Calculated properties

CaTe$_{2}$ [I4/mcm, tetragonal]
functional: r²SCAN+rVV10
average volume of calcium atoms by Bader partitioning: 14.7 Å^3
average volume of tellurium atoms by Bader partitioning: 39.1 Å^3

ZrTe2Br5 [C2/m]
functional: r²SCAN+rVV10
density of states effective mass for electrons: 1.2 m₀
CB effective density of states at room temperature: 3.1e+19 cm^-3
splitting between the lowest and second-lowest conduction bands: 1.01 eV
effective mass of holes: 2.0 m₀
density of states effective mass of holes: 3.2 m₀
N$_{V}$ (300 K): 1.4e+20 cm^-3

Tl$_{2}$HgSiS$_{4}$ [I$\bar{4}$2m, tetragonal]
functional: r²SCAN + spin-orbit coupling
VB spin splitting: 0.00 meV
spin splitting Δ$_{CB}$: 6 meV
conduction-band spin-splitting constant α: 0.14 eV Å

FeRh$_{6}$Pt$_{5}$ [Immm, orthorhombic]
functional: r²SCAN
g(E$_{F}$): 1.24 per eV per atom